We ran RPBE on C at the coincidence interface of Mo(110) with N-terminated wurtzite AlN(000-1) (one solute atom per 0.84 nm², matched at 6:5 surface cells, rotated by 19.5°, AlN strained by 1.4% and -0.6%) (remark: not checked against measurements; an idealized interface, with no sites tried inside the AlN) and found that its ΔE_seg for the lowest-energy segregation site, bulk Mo interstitial reference (negative = attractive) is -1.26 eV.